| Formula | Space group | Case | Functional | Remark | Result | expt. |
|---|---|---|---|---|---|---|
| WTe$_2$ | - | nanosheet, 2L, parallel orientation, Te eclipsing Te | rev-vdW-DF2 | - | calculated smallest direct gap 1.077 eV | - |
| ordered Ba$_{0.5}$Sr$_{0.5}$Cl$_2$ | Pmmn | SL with (m, n) = (2, 2) | GGA-PBE | - | density 3.248 g/cm³; mean distance to the nearest neighbour 3.065 Å; lattice constant a 5.116 Å; lattice constant b 7.213 Å; lattice constant c 10.16 Å; mean distance from Sr to its 8 nearest neighbours 3.074 Å | - |
| SnSb | P6/mmm | SL with (m, n) = (2, 2) | r²SCAN | - | density 7.082 g/cm³; mean distance to the nearest neighbour 3.068 Å; lattice constant a 3.248 Å; lattice constant c 12.35 Å; mean distance from Sn to its 8 nearest neighbours 3.206 Å; mean distance from Sb to its 8 nearest neighbours 3.208 Å | SnSb (B1, Fm-3m): density = 6.94 g/cm³ |
| Bi$_2$Te$_3$ | - | nanosheet, two monolayers stacked with a 180° twist, tellurium above deeper-lying tellurium | r²SCAN+rVV10 | - | electron affinity 4.36 eV | - |
| Mg$_3$AsP | P$\bar{3}$m1 | SL with (m, n) = (2, 2) | GGA-PBEsol | - | bulk modulus 60 GPa | - |
| ordered Zr$_{0.5}$Ti$_{0.5}$N | C2/m | - | r²SCAN | - | volume 10.9 Å³ per atom | - |
| CaPbSn$_2$F$_4$I$_4$ | P4mm | SL with (m, n) = (2, 2) | SCAN | doubtful: it includes the strain energy of another functional's geometry | energy of formation -1.91 eV per atom | - |
| Mo2S3Se | P3m1 | - | PBE+D3(BJ) | - | hole mass (harmonic mean over directions) 0.785 m_e | - |
| In4AlGaSb6 | P3m1 | 1 + 1 superlattice | GGA-PBE | - | shear modulus (Hill average) 20.55 GPa; Young's modulus (Hill average) 52.49 GPa; elastic constant C11 69.59 GPa; elastic constant C12 26.78 GPa; elastic constant C13 21.10 GPa; elastic constant C33 76.14 GPa | - |
| FeNiB2 | Pmc21 | - | GGA-PBE | doubtful: it includes the strain energy of another functional's geometry | energy of formation -0.31 eV per atom | - |
| Ti2Pt2SiGe | P-4m2 | 1 + 1 superlattice | LDA | - | energy of formation -0.95 eV per atom | - |
| Ge2SbScSe5 | - | sheet, two layers, parallel, Se over Se | rev-vdW-DF2 | doubtful | work function 4.28 eV | - |
| Li$_2$Ag$_3$Au$_3$ | P$\bar{3}$m1 | SL with (m, n) = (2, 2) | PET-MAD-S 1.6 (machine-learned potential) | - | bulk modulus 84 GPa | - |
| BiSbTe$_3$ | - | nanosheet, 2L, parallel orientation, Te eclipsing Te | PBE+D3(BJ) | - | calculated smallest direct gap 0.807 eV | - |
| GaTe | - | sheet, two layers, turned 180°, Te over Ga | PBE+D3(BJ) | - | binding energy of the two layers 0.303 J/m² | - |
| CoPtNi2Cu2 | P3m1 | 1 + 1 superlattice | PET-OMat-S (machine-learned potential) | - | energy of formation 0.04 eV per atom | - |